With PBEsol, we obtain for a neutral Pb vacancy (VPb) (site 3 of 4) in triclinic ordered PbS₀.₅Se₀.₁₂₅Te₀.₃₇₅ (P-1) (32-atom supercell, elemental reference states) a formation enthalpy of 2.2 eV.

Calculations on K-site Ca (CaK) in tetragonal K₂AuBr₄ (P4/mmm) (substituted fraction x = 1/8) with r2SCAN yield an a-axis length of 7.495 Å, a cell length c of 4.182 Å, an average nearest-neighbor distance at the 8-coordinate dopant site of 3.120 Å and a lattice volume change on a per-atom basis of -2.226 %.

With r²SCAN+rVV10, we obtain for Pd-site Zr (ZrPd) in pyrite-type palladium dinitride (substituted fraction x = 1/16) an energy of substitution of -2.6 eV.

With GW (G0W0 from r²SCAN), we obtain for Mg-site Zr (ZrMg) in tetragonal magnesium dicarbide (P4₂/mnm) (substituted fraction x = 1/16) a calculated width of the largest electronic gap close to EF of 2.624 eV and a calculated electronic gap between occupied and empty levels of 1.034 eV.

With SG4, we obtain for substitutional rubidium on the potassium site in TaHfK2O6 (Fm-3m) (1 in 8) an energy of substitution of 0.3 eV.

Calculations on a neutral native As interstitial (Asᵢ) in trigonal CaMg₂PAs (P3m1) (30-atom supercell, elemental reference states) with LDA (remark: doubtful: it includes the strain energy of another functional's geometry) yield a formation enthalpy of 2.5 eV.

With MACE-MPA-0 (machine-learned potential), we obtain for Al-site Ge (GeAl) in monoclinic Sr₂CaPt₇Al₂ (C2/m) (substituted fraction x = 1/6) an energy of substitution of 0.9 eV.

With r2SCAN, we obtain for S-site P (PS) (site 3 of 7) in trigonal TaMo₃S₇Se (P3m1) (substituted fraction x = 1/28) a D(E) averaged from about 0.4 eV below to about 0.4 eV above EF of 0.176 states/eV per atom.

Calculations on Zr-site Na (NaZr) (17-fold site) in hexagonal Zr₅CSb₃ (P6₃/mcm) (substituted fraction x = 1/20) with HSE06 yield a D(E) averaged from about 0.4 eV below to about 0.4 eV above EF of 0.380 states/eV per atom.

Calculations on Na2Ba2UO2S4 (P-1) with r²SCANh yield a calculated width of the largest electronic gap close to EF of 2.275 eV and a calculated electronic gap between occupied and empty levels of 2.275 eV.

With HSE06, we obtain for the (100) surface of Cd5S2Te3 (Imm2) (4.4 Å film) a calculated Eg^dir of 2.897 eV.

Calculations on orthorhombic ordered In₀.₆Ga₀.₄P₀.₂As₀.₈ (Imm2) with HSE06 yield an a-axis length of 4.149 Å, a length of lattice vector b of 4.159 Å, a cell length c of 29.64 Å, a D_calc of 5.289 g cm⁻³, an average nearest-neighbor distance of 2.522 Å and a Ga–neighbour distance averaged over the 4 closest atoms of 2.475 Å.

With HISS+SOC, we obtain for the (010) surface of B4PAs2Sb (Cm) (5.1 Å film) an electron affinity χ of 5.8 eV.

With PET-MAD-S 1.6 (machine-learned potential), we obtain for trigonal BeCdZnTe₃ (P3m1) (remark: without LO-TO splitting) a highest phonon wavenumber at q = 0 (without LO–TO splitting) of 457 cm^-1.

With v2-sregTM, we obtain for Ga substituting for Si (site 1 of 4) in PbSi2C3 (P3m1) (1 in 12) a reflectivity R(λ = 589 nm) of 29.70 %, a real refractive index (589 nm) of 3.302, an imaginary refractive index (589 nm) of 0.529, a real refractive index (193 nm) of 2.664 and an imaginary refractive index (193 nm) of 2.717.

With HSEsol, we obtain for tetragonal V₂Co (I4/mcm) a calculated VBM–CBM gap of 0.0 eV.

Calculations on orthorhombic MoCr (Cmmm) with optB86b-vdW yield a D(E) averaged from about 0.2 eV below to about 0.2 eV above EF of 0.779 states/eV per atom and an average band velocity magnitude at EF of 5.574 10⁵ m/s.

With evGW@r²SCAN, we obtain for monoclinic Sn₄SbAs₃S₂Te₈ (Cm) a calculated VBM–CBM gap of 0.3 eV.

Calculations on a (001)-oriented orthorhombic RbSb surface (P2₁2₁2₁) (19.1-Å-thick slab) with PBEsol yield a surface energy γ of 0.2 J/m².

Calculations on a (110)-oriented cubic MgZrIrAl surface (F-43m) (4.5-Å-thick slab) with vdW-DF3-opt1 yield a workfunction of 3.9 eV.

With PBEsol, we obtain for LaNi2Al5 (Immm) a D(E) averaged from about 0.4 eV below to about 0.4 eV above EF of 0.355 states/eV per atom.

Calculations on monoclinic SnGe₇Si₄ (Pm) with r2SCAN yield an a-axis length of 6.935 Å, a length of lattice vector b of 4.006 Å and a cell length c of 9.810 Å.

Calculations on Mg-site Li (LiMg) (site 5 of 5) in hexagonal Mg₁₅Co (P-6m2) (substituted fraction x = 1/45) with PBEsol+DMFT yield a largest persistent d-electron local moment in the paramagnet of 0.681 μB and a largest equal-time local magnetic moment of any d shell of 1.380 μB.

With r²SCAN+SOC, we obtain for rhombohedral BaLaTe₂ (R3m) a D(E) averaged from about 0.4 eV below to about 0.4 eV above EF of 0.571 states/eV per atom.

Calculations on a (100) film of BaZn2InSn (about 9 Å thick (on the ordered crystal's own axes), with Ag for the outermost In) with vdW-DF-C09 yield a D(E) averaged from about 0.2 eV below to about 0.2 eV above EF of 0.400 states/eV per atom.

Calculations on a (100)-oriented tetragonal MgPtGa₃ surface (I4mm) (3.8-Å-thick slab) with MS-B86bl (remark: doubtful: it includes the strain energy of another functional's geometry) yield a surface energy γ of 0.9 J/m².

With PBEsol, we obtain for tetragonal NiAu₄Cu₂ (I4/mmm) a D(E) averaged from about 0.4 eV below to about 0.4 eV above EF of 0.464 states/eV per atom, a VRH shear modulus G of 51.04 GPa, a Hill-averaged Young's modulus of 138.4 GPa, an elastic stiffness constant C11 of 242.0 GPa, an elastic stiffness constant C12 of 121.0 GPa and an elastic stiffness constant C13 of 141.2 GPa.

Calculations on Zn-site Hg (HgZn) in tetragonal ordered Mg₀.₅Zn₀.₅Rh₂Ga (P4/mmm) (substituted fraction x = 1/4) with r2SCAN yield an a-axis length of 4.281 Å, a cell length c of 6.045 Å, an average nearest-neighbor distance at the 8-coordinate dopant site of 2.671 Å and a lattice volume change on a per-atom basis of 1.869 %.

Calculations on a neutral Pt vacancy (VPt) in orthorhombic La₂RhPtZn₄ (Amm2) (32-atom supercell, elemental reference states) with vdW-DF2 (remark: doubtful: it includes the strain energy of another functional's geometry) yield a formation enthalpy of 1.4 eV.

With HISS, we obtain for a (11-20)-oriented rhombohedral Ga₂Al₂N₃P surface (R3m) (4.9-Å-thick slab) an E_vac − E_VBM of 5.6 eV.

With r2SCAN, we obtain for O-site As (AsO) (next to 1 Te) in γ-tellurium(IV) oxide (P2₁2₁2₁) (substituted fraction x = 1/16) an energy of substitution of 4.1 eV.

With r2SCAN, we obtain for monoclinic Pt₄CoNiCu₈ (P2/m) a formation energy from the elements of -0.1 eV atom⁻¹.